La3LuO9Y2 (space group P3m1, trigonal), -1.5% biaxial strain in the (10-10) plane by HSE12s => theoretical band gap 5.1 eV